Simulation summary

entrance-channel complex of the gas-phase GaF$_3$ + SiCl$_3$ → GaF$_2$ + SiCl$_3$F abstraction, total electron spin 1/2; PBE0-D3(BJ)//ωB97X-D3(BJ) (remark: not checked against measurements); enthalpy relative to the separated reactants at 298 K -49.2 kJ mol⁻¹
bare (101)-oriented anatase TiO$_2$ substrate, ordered monolayer of the phosphonic acid C11H26NO3P (R-PO(OH)2 → RPO3H* + H*, R = 11-aminoundecyl, H* on a surface anion), coverage 2.58 molecules nm⁻², 1 per surface cell; optB88-vdW on rev-vdW-DF2 geometries (remark: not checked against measurements); ΔE$_{rxn}$ per molecule (vs uncoated surface + gas, negative if favourable) -3.69 eV
In-Ga-Zn oxide (amorphous, 1:1:2 metal atomic ratio), Zn atom (bonded to 4 O; 3.10 Å from the defect) at an O vacancy with one H 4.8 Å away (charge -1; as H on metal; the missing O was bonded to 1 In and 2 Zn; the metals nearest to the vacant site are In at 1.4 Å, Zn at 2.0 Å, Zn at 2.5 Å, Zn at 3.1 Å and Zn at 3.3 Å); HSE06 on r2SCAN geometries (remark: such values missed their lab check; a learned potential made the glass; metals trap two of the electrons, and in HSE06 such forms are almost never as stable as charge +1); nuclear quadrupole coupling constant C_Q of ⁶⁷Zn -21.5 MHz
hexagonal boron nitride, nitrogen-oxygen pair (N$_\text{B}$–O$_\text{N}$), defect charge -1, lattice constants taken from experiment; r²SCAN (remark: such values missed their lab check, which had only other elements); mean initial-state B 1s binding energy shift of 2 atoms at 2.0 Å from the defect centre, relative to the pristine crystal -0.34 eV; mean initial-state B 1s binding energy shift of 2 atoms at 2.5 Å from the defect centre, relative to the pristine crystal -1.04 eV; initial-state ΔBE(B 1s) vs. defect-free crystal (single atom at r = 3.1 Å from defect center) -1.30 eV; initial-state ΔBE(B 1s) vs. defect-free crystal (single atom at r = 3.2 Å from defect center) -1.30 eV; initial-state ΔBE(B 1s) vs. defect-free crystal (single atom at r = 5.1 Å from defect center) -0.82 eV
wurtzite gallium nitride (P6$_3$mc, no. 186), silicon-nitrogen pair (Si$_\text{Ga}$–N$_\text{i}$), charge +1, Cs symmetry, local vibrational mode: the highest of 11, mainly a stretch of N-N; RPBE at r2SCAN's lattice; vibrational frequency in the harmonic approximation 1268 cm⁻¹
gas-phase dissociation Si(OMe)3(dmp) → Si(OMe)3 + dmp, dmp: 3-dimethylaminopropyl; PBE0-D3(BJ)//ωB97X-D3(BJ) (remark: not checked against measurements); bond dissociation energy D_0 3.84 eV
Mo$_{45}$Si$_{30}$O$_{25}$ as a non-crystalline solid, melt-quench model; r2SCAN on PBEsol geometries (remark: its elements have begun to separate, so it may depend on the cell's size; a learned potential made the glass); DOS(E$_F$) 0.42 states/(eV atom)
gas-phase dissociative electron attachment e⁻ + TaCl3(NMe2) → TaCl2(NMe2)⁻ + Cl; CCSD(T)//ωB97X-D3(BJ) (remark: not checked against measurements; a ground state's spin is unsure); 0 K thermochemical threshold energy 3.57 eV
TiN(111), with a full layer of NH in the places of the next N, Ti atom (in C7H13N2Ti; bonded to 2 N and 5 C, and to N of the surface) of the adsorbed product of the step N-Ti(C5H5)(NMe2)2* + NH3 → N-Ti(C5H5)(NH2)(NMe2)* + HNMe2 (earlier: TiCp(NMe2)3 binds at N-H and loses NMe2 as HNMe2), coverage 1.08 per nm²; PBEsol ΔSCF on r2SCAN+rVV10 geometries (remark: its lab check passed, but had no case like this; an idealized termination; its calibration, in a metal, may not carry over; the product may have lower forms; less sure for a transition metal in a compound); Ti 2p3/2 BE (vs. E$_F$, one-point calibration to experiment) 455.61 eV
In-Ga-Zn oxide (amorphous, 1:3:2 metal atomic ratio), O atom (bonded to 2 Ga and 1 Zn at 1.83 to 1.99 Å), no defects, quench #8; r²SCAN (remark: such values missed their lab check; a learned potential made the glass); ¹⁷O quadrupole coupling constant (C_Q) 5.12 MHz; EFG tensor asymmetry 0.27
HZO (Pc, no. 7), carbon-scandium pair (C$_\text{O}$–Sc$_\text{Hf}$), polar orthorhombic phase, Hf and Zr in alternate (001) planes, charge 0, spin 1/2, on the O site with 2 Hf and 1 Zr at a mean 2.11 Å, about C1 symmetry, nucleus: Zr with 6 O at 2.04 to 2.34 Å and 1 C at 2.36 Å, 2.36 Å from the atom with the most spin; HSE (remark: this charge is never the stable one); ⁹¹Zr quadrupole coupling constant C$_Q$ -39.7 MHz; asymmetry parameter of the electric-field-gradient (EFG) tensor 0.84; Voronoi spin population of the atom 0.070 electrons; s-projected spin magnetization within the atom's PAW sphere 0.015 electrons; p-projected spin magnetization within the atom's PAW sphere 0.005 electrons; d contribution to the site's PAW-sphere spin magnetisation 0.042 electrons
palladium monosilicide (Pnma, no. 62), unsupported nanowire of diameter 0.57 nm with its axis along [010], made, 6-atom Pd$_3$Si$_3$ repeat unit; RPBE on rescaled r2SCAN geometries (remark: not checked against measurements); excess energy with respect to bulk at 0 K 0.858 eV atom⁻¹; excess energy per unit nominal surface area at 0 K 1.30 J m-2